When Pd2Si (Immm) is calculated with DFT (PBEsol), the electron-phonon resistivity at 300 K is 8.0 micro-ohm cm. In the lab, Pd2Si (P-62m) shows a resistivity of 30 μΩ cm (single crystal, high-purity bulk).
We ran r2SCAN meta-GGA on NbMo<sub>5</sub> (P4/mmm) and found that its electron-phonon resistivity at 300 K is 5.5 micro-ohm cm.